Computed values

[r2SCAN+rVV10//rev-vdW-DF2] reaction Ru(CH2CHCH2)2(cod)* → Ru(CH2CHCH2)(CH2CCH2)(cod)* + H* on Ru(0001), cod: 1,5-cyclooctadiene (remark: the same calculation in rev-vdW-DF2 missed its lab check; it probably has a faster way to split): activation energy (Ea) relative to the adsorbed reactant state = 0.32 eV, energy of the activated complex relative to the reactant in the gas phase = -1.56 eV